Simulation summary

Calculations on cleavage along a (0001) plane doped with Se at Ru sites in hexagonal ruthenium (Ru) (P63/mmc, hexagonal) (3.95 Se atoms/nm² (1 per 4 primitive surface cells), charge-neutral supercell, cleaved between atomic layers 2.13 Å apart) with r2SCAN+rVV10 on r2SCAN geometries (remark: not checked against measurements) yield a change in the work of rigid separation from the pure host value, per selenium atom of -2.58 eV, a rigid-block cohesive strength estimated at the separation of maximum traction in r2SCAN of 31.1 GPa and a relative change in peak traction compared with the pure crystal, estimated at the r2SCAN peak opening of -26.1 %.